Simulation summary

NH3 adsorbed on α-cristobalite SiO2(101) with 2.4 OSiMe3 and 2.4 OH per nm², coverage 0.61 per nm², intact | ωB97M-V//r2SCAN+rVV10 (remark: not checked against measurements; one of several forms of this termination) | adsorption energy, defined as E(adsorbate/surface) − E(surface) − E(free adsorbate) -0.71 eV